DFT results

CrW₂Ta (Imm2)
functional: r2SCAN
electronic density of states near the Fermi level (within about 0.2 eV): 0.404 states/eV per atom
mean magnitude of the group velocity on the Fermi surface: 6.698 10⁵ m/s

InSH (P6̄m2), in the ScSH lattice
functional: LDA
electronic density of states near the Fermi level (within about 0.2 eV): 0.295 states/eV per atom
mean magnitude of the group velocity on the Fermi surface: 5.716 10⁵ m/s

TiScP₂ (I4₁/amd)
functional: LDA
electronic density of states near the Fermi level (within about 0.2 eV): 0.455 states/eV per atom

PtTiSi (P6₃mc), in the TiCoSi lattice
functional: HSE06
electronic density of states near the Fermi level (within about 0.2 eV): 0.260 states/eV per atom

Mn₄TiNb (F4̄3m)
functional: PBEsol
electronic density of states near the Fermi level (within about 0.2 eV): 1.444 states/eV per atom
spin polarisation in the vicinity of the Fermi level: -1.19 %
G_Hill: 66.76 GPa
Hill-averaged Young's modulus: 182.7 GPa
C11: 298.8 GPa
C12: 196.2 GPa

WNb₆ (C2/m)
functional: N12
electronic density of states near the Fermi level (within about 0.2 eV): 1.236 states/eV per atom

Au₃In₂P₅ (R3m)
functional: MS-PBEl
electronic density of states near the Fermi level (within about 0.2 eV): 0.510 states/eV per atom

Ti4WRu3 (P4/mmm)
functional: HSE06
electronic density of states near the Fermi level (within about 0.2 eV): 0.368 states/eV per atom

YZrCu2Al2 (P-6m2)
functional: r2SCAN
electronic density of states near the Fermi level (within about 0.2 eV): 0.808 states/eV per atom

Zr₂CSn (R3̄m)
functional: vdW-DF2
electronic density of states near the Fermi level (within about 0.2 eV): 0.530 states/eV per atom
mean magnitude of the group velocity on the Fermi surface: 4.856 10⁵ m/s

Co₂Yb (Fd3̄m)
functional: PBEsol
remark: doubtful
electronic density of states near the Fermi level (within about 0.2 eV): 1.844 states/eV per atom
spin polarisation in the vicinity of the Fermi level: -77.54 %

NiRu₃Mo₂ (P6̄m2), +4.5% [112̄0]/[11̄00] shear strain
functional: PBEsol
electronic density of states near the Fermi level (within about 0.2 eV): 1.185 states/eV per atom
spin polarisation in the vicinity of the Fermi level: -3.67 %
largest atomic spin magnetic moment: 0.086 μ_B
E(ε) − E(0): 9.963 meV/atom
shear stress τ: 5.052 GPa

PdWTiHf (P4mm), in the HfTiNbPd lattice
functional: SOGGA11
electronic density of states near the Fermi level (within about 0.2 eV): 0.731 states/eV per atom
mean magnitude of the group velocity on the Fermi surface: 3.868 10⁵ m/s

NiTaSb (P6₃/mmc)
functional: r²SCAN+rVV10
remark: doubtful
electronic density of states near the Fermi level (within about 0.2 eV): 0.666 states/eV per atom

L21 GaMnCo₂, (111)-plane biaxial strain: +1%
functional: HSE06
electronic density of states near the Fermi level (within about 0.2 eV): 0.260 states/eV per atom
spin polarisation in the vicinity of the Fermi level: -4.29 %
largest atomic spin magnetic moment: 4.022 μ_B
observed: unstrained GaMnCo2 (L21, Fm-3m): ordered moment = 3 μB (for Mn)

AlNiRuTi (P4mm)
functional: PBEsol
electronic density of states near the Fermi level (within about 0.2 eV): 0.373 states/eV per atom
mean magnitude of the group velocity on the Fermi surface: 3.671 10⁵ m/s
G_Hill: 96.89 GPa
Hill-averaged Young's modulus: 250.1 GPa
C11: 319.8 GPa
C12: 153.8 GPa

PtV₇ (I4/mmm)
functional: MS1
electronic density of states near the Fermi level (within about 0.2 eV): 0.726 states/eV per atom

BaLaCuO4 (I4mm)
functional: OFR2
electronic density of states near the Fermi level (within about 0.2 eV): 0.271 states/eV per atom

Ta2W3Nb2 (R-3m)
functional: r2SCAN
electronic density of states near the Fermi level (within about 0.2 eV): 0.847 states/eV per atom

RuW₂Mo₃ (P4/mmm), in the Ta₃W₂Ru lattice
functional: HSE06
electronic density of states near the Fermi level (within about 0.2 eV): 0.701 states/eV per atom

RuCrZrTa (P4mm), in the TaNbCrRu lattice
functional: HSE06
electronic density of states near the Fermi level (within about 0.2 eV): 0.362 states/eV per atom
spin polarisation in the vicinity of the Fermi level: -66.03 %
largest atomic spin magnetic moment: 1.637 μ_B

Sn₃NiCo₂ (C2/m), in the Co₂NiAl₃ lattice
functional: LDA
electronic density of states near the Fermi level (within about 0.2 eV): 0.566 states/eV per atom

LaCd₄Ba (F4̄3m)
functional: HSE12
electronic density of states near the Fermi level (within about 0.2 eV): 0.557 states/eV per atom

Hf3Ru2Ni (P4/mmm), on the lattice of Hf3Ru2Ir
functional: PBEsol
electronic density of states near the Fermi level (within about 0.2 eV): 0.723 states/eV per atom
direction-averaged ω_p: 4.397 eV
unscreened plasma energy in the basal plane: 4.253 eV
free-carrier plasma energy in the c direction: 4.673 eV
orientation-averaged ρλ product: 10.81 10⁻¹⁶ Ω m²
bulk resistivity × MFP, basal plane: 12.10 10⁻¹⁶ Ω m²

SnGdN (P4/nmm), at p = 2 GPa
functional: PBEsol
electronic density of states near the Fermi level (within about 0.2 eV): 0.478 states/eV per atom
spin polarisation in the vicinity of the Fermi level: 17.80 %
largest atomic spin magnetic moment: 6.741 μ_B

Ta7Pt (I4/mmm), -1% uniaxial strain along [100]
functional: LDA (VWN)
electronic density of states near the Fermi level (within about 0.2 eV): 0.700 states/eV per atom

Pt₂Mn (Immm)
functional: PBEsol
remark: not the ground state
electronic density of states near the Fermi level (within about 0.2 eV): 1.141 states/eV per atom
mean magnitude of the group velocity on the Fermi surface: 3.479 10⁵ m/s
spin polarisation in the vicinity of the Fermi level: 49.28 %
G_Hill: 74.92 GPa
Hill-averaged Young's modulus: 201.0 GPa
largest atomic spin magnetic moment: 3.326 μ_B

ZnZrMg (P4/nmm), (001)-plane biaxial strain: +2.4%
functional: r2SCAN
electronic density of states near the Fermi level (within about 0.2 eV): 0.664 states/eV per atom
mean in-plane normal stress in the tension-positive convention: 0.569 GPa

H₂Hg₂O₃ (P3̄m1)
functional: rVV10
electronic density of states near the Fermi level (within about 0.2 eV): 0.302 states/eV per atom
C11: 83.12 GPa
C12: 59.48 GPa
C13: 33.89 GPa
C33: 70.24 GPa
C44: -0.08 GPa

TiWN (C2/m), in the WMoN lattice
functional: LDA
electronic density of states near the Fermi level (within about 0.2 eV): 0.708 states/eV per atom

magnesium silicide (P4/nmm)
functional: vdW-DF2
electronic density of states near the Fermi level (within about 0.2 eV): 0.299 states/eV per atom

Cu₃Ti (Fm3̄m)
functional: PBEsol
electronic density of states near the Fermi level (within about 0.2 eV): 0.732 states/eV per atom
mean magnitude of the group velocity on the Fermi surface: 3.364 10⁵ m/s
G_Hill: 45.10 GPa
Hill-averaged Young's modulus: 123.7 GPa
Poisson's ratio ν_H in the Hill approximation: 0.372